Computed values

SrRu2SiP in I4mm, (100) surface, 4.1 Å film by HSE06 (remark: doubtful: it includes the strain energy of another functional's geometry) => γ$_{surf}$ 1.84 J/m2
NbSn$_2$ in I4/mmm, (0 0 1) surface, thickness t = 4.6 Å by PBEsol => γ$_{surf}$ 1.16 J/m2
PdAgZn2 in Fm-3m, (110) surface, 4.3 Å film by PBEsol => γ$_{surf}$ 1.15 J/m2
Ca$_2$W$_2$N$_5$ in C2/m, (0 0 1) surface, thickness t = 11.4 Å by r2SCAN+D3(BJ) => γ$_{surf}$ 1.01 J/m2
TaRh$_2$Al in I4/mmm, (1 0 0) surface, thickness t = 10.1 Å by LDA (remark: doubtful: it includes the strain energy of another functional's geometry) => γ$_{surf}$ 2.69 J/m2
VRh$_3$Ga$_2$ in P4/mmm, (1 1 0) surface, thickness t = 4.0 Å by r²SCAN => γ$_{surf}$ 1.98 J/m2
Sc$_2$ZrIn in I4/mmm, (1 0 0) surface, thickness t = 6.6 Å by r²SCAN => γ$_{surf}$ 1.44 J/m2
Mg$_2$Pt$_3$Al in Cmmm, (0 1 0) surface, thickness t = 12.3 Å by r²SCAN => γ$_{surf}$ 1.72 J/m2
SiO$_2$ in P2$_1$/c, (0 0 1) surface, thickness t = 12.3 Å by r²SCAN => γ$_{surf}$ 0.65 J/m2; vs measured: SiO2 (amorphous): mean surface energy 0.259 J/m² (296 K, surface enthalpy, dried precipitated silica gel, heat of solution calorimetry)
MgVO$_3$ in Cmcm, (1 1 0) surface, thickness t = 4.7 Å by PET-OMat-S (machine-learned potential) => γ$_{surf}$ 1.21 J/m2
YFe$_4$Sn$_6$ in I$\bar{4}$2m, (0 0 1) surface, thickness t = 4.7 Å by MACE-MPA-0 (machine-learned potential) => γ$_{surf}$ 0.89 J/m2
Al$_2$O$_3$ in P2$_1$/c, (0 0 1) surface, thickness t = 7.5 Å by HSE12s (remark: doubtful: it includes the strain energy of another functional's geometry) => γ$_{surf}$ 1.27 J/m2; vs measured: Al2O3 (phase not stated): mean surface energy 0.905 J/m² (face)
FeSO$_4$ in Pmn2$_1$, (1 0 0) surface, thickness t = 8.9 Å by GAM (remark: not the ground state; doubtful: it includes the strain energy of another functional's geometry) => γ$_{surf}$ 0.34 J/m2
Ti$_2$VSi$_2$Ge in Cmmm, (0 1 0) surface, thickness t = 8.6 Å by PBEsol => γ$_{surf}$ 1.31 J/m2
Y$_2$PdGe in P2$_1$/m, (0 0 1) surface, thickness t = 14.5 Å by PBEsol => γ$_{surf}$ 1.33 J/m2
Mg2GaGe in P21/m, (010) surface, 6.0 Å film by AM05 (remark: doubtful: it includes the strain energy of another functional's geometry) => γ$_{surf}$ 0.83 J/m2
Ti$_5$Au$_2$Al in I4/mmm, (1 0 0) surface, thickness t = 4.0 Å by PBEsol => γ$_{surf}$ 1.88 J/m2
inverse Heusler Mn$_2$CoSb, (1 1 0) surface, thickness t = 8.3 Å by PET-OMat-S (machine-learned potential) => γ$_{surf}$ 1.14 J/m2
CoTeO$_3$ in Pnma, (0 0 1) surface, thickness t = 10.5 Å by HSE06 (remark: not the ground state) => γ$_{surf}$ 0.43 J/m2
Pt$_3$Cu$_4$ in R3m, (11$\bar{2}$0) surface, thickness t = 6.7 Å by r2SCAN+D3(BJ) (remark: doubtful: it includes the strain energy of another functional's geometry) => γ$_{surf}$ 2.50 J/m2
WNi$_3$ in P6$_3$/mmc, (10$\bar{1}$0) surface, thickness t = 8.7 Å by MS-B86bl (remark: doubtful: it includes the strain energy of another functional's geometry) => γ$_{surf}$ 2.19 J/m2
Rb$_2$CrCl$_4$ in I4/mmm, (0 0 1) surface, thickness t = 7.9 Å by r²SCAN => γ$_{surf}$ 0.10 J/m2
SrSnS2 in Pmn21, (100) surface, 10.4 Å film by r²SCAN (remark: doubtful: it includes the strain energy of another functional's geometry) => γ$_{surf}$ 0.62 J/m2
Ti$_4$NiGaN$_2$ in P$\bar{6}$m2, (11$\bar{2}$0) surface, thickness t = 5.9 Å by r2SCAN+rVV10 (remark: doubtful: it includes the strain energy of another functional's geometry) => γ$_{surf}$ 2.36 J/m2
Ni$_4$Si in I4/m, (1 1 0) surface, thickness t = 15.3 Å by WC (remark: doubtful: it includes the strain energy of another functional's geometry) => γ$_{surf}$ 2.72 J/m2
Pd6Ag2B in Fm-3m, (111) surface, 13.9 Å film by HSE06 (remark: doubtful: it includes the strain energy of another functional's geometry) => γ$_{surf}$ 1.09 J/m2
Pd$_4$In$_3$Al in P4/mmm, (1 1 0) surface, thickness t = 8.9 Å by HSE06 (remark: doubtful: it includes the strain energy of another functional's geometry) => γ$_{surf}$ 0.97 J/m2
Zr$_3$Fe in P4/mmm, (1 1 0) surface, thickness t = 6.8 Å by PET-OMat-S (machine-learned potential) => γ$_{surf}$ 1.42 J/m2
TiPt$_8$ in I4/mmm, (1 0 0) surface, thickness t = 16.6 Å by HSE06 (remark: doubtful: it includes the strain energy of another functional's geometry) => γ$_{surf}$ 2.30 J/m2
Ag$_4$SiSe$_4$ in Cm, (0 1 0) surface, thickness t = 13.2 Å by vdW-DF-cx (remark: doubtful: it includes the strain energy of another functional's geometry) => γ$_{surf}$ 0.41 J/m2
ScAgSe$_2$ in P2$_1$2$_1$2$_1$, (1 0 0) surface, thickness t = 7.9 Å by HSE06 => γ$_{surf}$ 0.37 J/m2
fcc Au, (10$\bar{1}$0) surface, thickness t = 11.1 Å by EAM (force field) => γ$_{surf}$ 0.92 J/m2; vs measured: Au (Fm-3m): mean surface energy 1.39 J/m² (at melting point)